- TaN (P-6m2), WC-type structure, in tension along [2-1-10], other stresses relaxed: r2SCAN length of the most stretched Ta–N bond at 12.5% tensile strain 2.325 Å, length of the most stretched Ta–N bond at 15% tensile strain 2.345 Å, length of the most stretched Ta–N bond at 17.5% tensile strain 2.366 Å, length of the most stretched Ta–N bond at 20% tensile strain 2.388 Å, length of the most stretched Ta–N bond at 22.5% tensile strain 2.409 Å, length of the most stretched Ta–N bond at 25% tensile strain 2.426 Å